Simulation summary

Pt₂GeSi (Pmma, orthorhombic), V_Pt× center (next to 2 Ge and 4 Si), 32-atom supercell, referenced to the pure elements by PET-OMAD-S (machine-learned potential) => defect formation enthalpy ΔH_f 2.01 eV